First-principles data

When InCs5Br6 in C2/m is calculated with r²SCAN+rVV10, the electron mass 16° off the a-axis is 1.1 m0, the electron effective mass along the b axis is 1.4 m0 and the m_e* at 16° from the ab-plane normal is 2.8 m0. When IrNaKF6 in P312 is calculated with r2SCAN meta-GGA, the n(K 3p) per atom summed over filled states is 6.0, the normalized first moment of the occupied K 3p projected density of states about the VBM is -11.81 eV, the n(Ir 5d) per atom summed over filled states is 6.4, the normalized first moment of the occupied Ir 5d projected density of states about the VBM is -3.30 eV, the n(F 2p) per atom summed over filled states is 5.6 and the normalized first moment of the occupied F 2p projected density of states about the VBM is -4.47 eV. When Ca4SbI5 in C2/m is calculated with r²SCAN+rVV10, the distance to the convex hull is 6 meV atom⁻¹, the crystal binding energy relative to isolated atoms is 3.61 eV/atom, the ρ is 4.02 g/cm³ and the DFT+SOC formation energy is -1.700 eV/atom. When SnBa2Te2Se2 in P2_1/m is calculated with r²SCAN+rVV10, the electron density-of-states effective mass is 0.67 m0, the N_c at room temperature is 1.4e+19 per cm³, the energy separation between the two lowest conduction bands is 0.24 eV, the effective hole mass is 0.52 m0, the effective hole mass for density of states calculations is 0.67 m0 and the effective density of states in the valence band at room temperature is 1.4e+19 per cm³.